Task: estimate the AFQMC on the volume (against r²SCAN) result for MgW2MoN6 (R3m).
Answer: correction by AFQMC to the volume -0.2 %

Task: estimate the AFQMC on the volume (against r²SCAN) result for Y₂BeO₄ (I4/mmm).
Answer: correction by AFQMC to the volume -0.1 %

Task: estimate the AFQMC on the volume (against r²SCAN) result for KTl2ScF6 (Fm-3m).
Answer: correction by AFQMC to the volume 0.1 %

Task: estimate the AFQMC on the volume (against r²SCAN) result for cubic CsGeI₃ (Pm3̄m).
Answer: correction by AFQMC to the volume -2.3 %

Task: estimate the AFQMC on the volume (against r²SCAN+rVV10) result for Li₂C₂O₄·8H₂O (P1̄).
Answer: correction by AFQMC to the volume 4.5 %

Q: What does AFQMC on the volume (against r²SCAN) give for Ca3PN (Pm-3m)?
A: The correction by AFQMC to the volume is 1.0 %.